Simulation summary

When CsKNa2Se2 in #11 is calculated with DFT-PBEsol, the hole mass (harmonic mean over directions) is 1.147 m_e.

When Sb replacing Bi (SbBi) in BaInBi4 in #216 (x_Sb = 25%) is calculated with DFT (r2SCAN) (remark: doubtful: the cells may differ in a second way, such as a distortion that only some of them made, so their differences needn't come from the stated change), the lattice constant a is 9.396 Å, the mean distance from the doped site to its 6 nearest neighbours is 3.275 Å and the change in volume per atom is -1.940 %.

When the TlAt (001) surface in #225 (10.5 Å thin film) is calculated with DFT (LDA), the electron affinity is 3.56 eV.

When Cr replacing vanadium (Cr_V) in NbVAl2 in #123 (x_Cr = 25%) is calculated with DFT-PBEsol, the density of states within about 0.4 eV of the Fermi level is 0.719 states/eV per atom, the spin polarisation near the Fermi level is 6.71 %, the net spin moment of the cell is 1.063 μB and the largest spin moment on one atom is 1.113 μB.

When a neutral vacancy on the Au sublattice (VAu) in ZrAuAl2 in #123 (32-atom supercell, referenced to the pure elements) is calculated with DFT (r2SCAN), the defect formation energy is 2.48 eV.

When Mn replacing Ru (MnRu) in rutile RuO2 (1 of 8 replaced) is calculated with DFT-PBEsol, the substitution energy is -1.75 eV.

When the Y3Fe2B2N3 (100) surface in #139 (3.4 Å thin film) is calculated with DFT (LDA), the work function is 2.84 eV.

When Pb6S2TeSe3 in #8 is calculated with DFT-PBEsol, the energy of formation is -0.51 eV per atom.

We ran HISS on Mg3Ti5BiO15 in #1 (dopants far apart) and found that its computed widest gap near the Fermi level is 2.470 eV and its computed gap between filled and empty levels is 2.470 eV.

When NbSnTeS2Se in #8 is calculated with rVV10, the density of states within about 0.4 eV of the Fermi level is 0.384 states/eV per atom and the highest zone-centre vibration of the computed cell is 375.5 cm⁻¹.

We ran hybrid DFT (HSE06) on Ta4W5 in I4/mmm (remark: doubtful: it includes the strain energy of another functional's geometry) and found that its energy of formation is -0.07 eV per atom.

We ran HISS on Ta replacing Ca (TaCa) in Ca6YSe8 in #139 (1 of 12 replaced) and found that its density of states within about 0.4 eV of the Fermi level is 0.107 states/eV per atom.

When the CaAg2GeS4 (100) surface in #23 (13.5 Å thin film) is calculated with DFT (r2SCAN), the electron affinity is 4.45 eV.

We ran PBEsol+DMFT on W replacing vanadium (W_V) (next to 6 S) in MoVS3Se in #156 (1 of 6 replaced) and found that its largest lasting moment of a d shell in the paramagnet is 0.556 μB and its largest instantaneous moment of a d shell is 1.856 μB.

When the WCo3Al2 (101) surface in #123 (5.3 Å thin film) is calculated with hybrid DFT (HSE06), the work function is 3.99 eV.

When Ti2NbSi6 in #21 is calculated with rMS-RPBEl, the density of states within about 0.4 eV of the Fermi level is 0.317 states/eV per atom.

When Br replacing Se (BrSe) (next to 2 Ge and 1 Sn) in a sheet of ordered Sn0.5Ge0.5Se (1 of 16 replaced) is calculated with hybrid DFT (HSE06) (remark: doubtful: it relaxed to a cell whose proportions differ from the given one's by over 8%), the computed widest gap near the Fermi level is 0.774 eV and the computed gap between filled and empty levels is 0.000 eV.

When a sheet of LiSO3F in C2/m (1 layer) is calculated with hybrid DFT (HSE06), the ionization potential is 9.42 eV.

When Cu replacing Zn (CuZn) (site 5 of 6) in ordered ZnSe0.125Te0.875 in #25 (1 of 16 replaced) is calculated with DFT (r2SCAN), the computed widest gap near the Fermi level is 1.330 eV and the computed gap between filled and empty levels is 0.000 eV.

We ran DFT (r2SCAN) on a neutral vacancy on the Ta sublattice (VTa) (6-fold site) in Ti3Ta3C4Si2 in #164 (48 atoms per supercell) and found that its density of states within about 0.4 eV of the Fermi level is 0.295 states/eV per atom.

When Sn substituting for Si (site 4 of 9) in Ge5Si9C2 in Pm (1 in 18) is calculated with SG4, the computed gap between filled and empty levels is 0.000 eV.

When As replacing Te (AsTe) (next to 1 Ag and 3 Mn) in NaAgMnTe2 in #156 (1 of 12 replaced) is calculated with hybrid DFT (HSE06) (remark: not the ground state), the computed widest gap near the Fermi level is 1.237 eV, the computed gap between filled and empty levels is 0.000 eV, the net spin moment of the cell is 29 μB and the largest spin moment on one atom is 4.493 μB.

When the Ag2In2Sn (101) surface in #127 (6.1 Å thin film) is calculated with hybrid DFT (HSE06) (remark: doubtful), the density of states within about 0.2 eV of the Fermi level is 0.304 states/eV per atom.

When Sc5C in R-3m is calculated with MACE-MPA-0 (machine-learned potential), the elastic constant C44 is 26.26 GPa, the Poisson's ratio (Hill average) is 0.252, the longitudinal speed of sound in a polycrystal is 5.787 km/s, the transverse speed of sound in a polycrystal is 3.334 km/s and the elastic Debye temperature is 398.1 K.

We ran DFT-PBEsol on La replacing Ca (LaCa) (next to 4 Ca and 12 Pd) in ordered Ba0.25Ca0.75Pd2 in #156 (1 of 9 replaced) and found that its density of states within about 0.4 eV of the Fermi level is 0.414 states/eV per atom.

When Bi replacing S (BiS) in Al4TeSe2S in #156 (1 of 4 replaced) is calculated with HSE03, the computed widest gap near the Fermi level is 0.748 eV, the computed gap between filled and empty levels is 0.000 eV, the net spin moment of the cell is 1 μB and the largest spin moment on one atom is 0.214 μB.

When CoNiZnGe in F-43m is calculated with MACE-MPA-0 (machine-learned potential), the bulk modulus is 167 GPa.

We ran hybrid DFT (HSE06) on a (100) film of Zr2Ge (about 10 Å thick, with Hf for the outermost Zr) and found that its density of states within about 0.2 eV of the Fermi level is 0.769 states/eV per atom.

When N replacing C (NC) (next to 4 Si) in GeSi2C2Sn in #25 (1 of 8 replaced) is calculated with DFT (r2SCAN), the lattice constant a is 3.122 Å, the lattice constant b is 11.81 Å, the lattice constant c is 4.802 Å, the mean distance from the doped site to its 4 nearest neighbours is 1.966 Å and the change in volume per atom is -0.222 %.

We ran PET-OMat-S (machine-learned potential) on As replacing Te (AsTe) in Hg4S2SeTe in #121 (1 of 4 replaced) and found that its substitution energy is 0.86 eV.

When the Ca3Zn2As4 (010) surface in #12 (4.1 Å thin film) is calculated with DFT-PBEsol, the surface energy is 0.84 J/m².

When La2CoPdGe2N2 in #115 is calculated with DFT (r2SCAN), the density of states within about 0.4 eV of the Fermi level is 0.354 states/eV per atom and the energy of mixing from LaPdGeN and LaCoGeN in the P4/nmm structure is 18.38 meV/atom.